quartz (silica) [P3₂21, no. 154], Hᵢ–Oᵢ complex, charge +1, C1 symmetry | r²SCAN | H···A distance (A = nearest acceptor faced by the defect H, here O) 1.631 Å | O-H bond distance at the defect site 1.001 Å | net integrated spin magnetization 0 μ_B
alpha-aluminum oxide [R3̄c, no. 167], N(O)–Hᵢ complex, charge +1, C1 symmetry, atom: the defect's H, with 1 N as neighbours | r²SCAN | H···A distance (A = nearest acceptor faced by N–H, here O) 1.86 Å | N···O distance to the nearest acceptor that the N–H bond points toward 2.67 Å | N-H···O angle to the nearest acceptor that the N-H bond points toward 134 deg